formula	space group	system	functional	result
orthorhombic Ca$_3$GeS$_4$	Pmm2, no. 25	Te$_\text{S}$ (next to 2 Ca and 4 Ge), on 1 of 16 sublattice sites	HSE06	computed widest gap near the Fermi level 1.683 eV; computed gap between filled and empty levels 1.683 eV
hexagonal Mg$_4$IrPdIn$_2$ (11$\bar{2}$0) surface	P$\bar{6}$m2, no. 187	9.2 Å thick	r2SCAN	work function 4.1 eV
orthorhombic Ca$_3$Pt$_3$Cu	Cmcm, no. 63	-	GAM	density of states within about 0.4 eV of the Fermi level 0.401 states/eV per atom
orthorhombic Hf$_3$MnN (110) surface	Cmcm, no. 63	9.3 Å thick	HISS	largest spin moment on one atom 4.439 μB